B3AlNP3 (Amm2) by vdW-DF3-opt2 (remark: doubtful: it includes the strain energy of another functional's geometry) → formation enthalpy -0.48 eV/atom
trirutile V2WO6(001) surface, 4.3 Å thin film by DFT-r2SCAN → magnetization M 0.44 μB/atom
Na2ThF6 (P321), neutral H interstitial, 27-atom cell by CAM-B3LYP → calculated largest E_g near the Fermi energy 8.981 eV, calculated gap between the highest occupied and lowest unoccupied levels 3.251 eV, net spin magnetisation per cell 1 μB, maximum site-projected spin moment 0.370 μB
intermetallic NbPd2Al3(101) surface (P4/mmm), 14.1 Å thin film by MS-PBEl → WF 4.34 eV
ordered Zr0.5Ti0.5PtSi (R3m), Vac_Pt^0 center (next to 4 Si, 3 Ti and 1 Zr), pure-element reservoirs, 24-atom supercell by DFT (LDA) → defect formation enthalpy ΔH_f 3.57 eV
hafnium nickel phosphide HfNiP (P6_3/mmc), (11-20) facet, 7.4 Å thin film by DFT-r2SCAN → electronic density of states near the Fermi level (within about 0.2 eV) 0.611 states/eV per atom
potassium thallium copper chloride KTlCu2Cl4 (I222), (010) facet, 7.4 Å thin film by DFT-r2SCAN (remark: doubtful: the cells may differ in a second way, such as a distortion that only some of them made, so their differences needn't come from the stated change) → electron affinity χ 3.20 eV
magnesium sulfide MgS (P6_3mc), (10-10) facet, 3.5 Å thin film by r²SCAN+D3(BJ) → electron affinity χ 3.31 eV
intermetallic TiTaCr4 (F-43m), Hf_Ti center, substitution level 1/4 by TM → substitutional energy 0.11 eV
intermetallic LaCo2Zn5, thin film exposing the (010) face, thickness t ≈ 7 Å (ordered-cell indices), Ga substitution at the outermost Zn sites by DFT-HSE06 → WF 3.99 eV
tungsten arsenide W2As3 (C2/m), Li_W center (6-fold site), substitution level 1/12 by r²SCAN+rVV10 → electronic density of states near the Fermi level (within about 0.4 eV) 0.337 states/eV per atom
uranium rhenium boride UReB3 (P6_3/mmc), La_U center, substitution level 1/6 by DFT-PBEsol → electronic density of states near the Fermi level (within about 0.4 eV) 0.522 states/eV per atom